Computed values

When ikunolite (Bi₄S₃) is calculated with r2SCAN+rVV10, the formation energy is -0.3 eV/atom.
When Ge3As2Se6 (R-3m) is calculated with r2SCAN+rVV10, the formation energy is -0.1 eV/atom.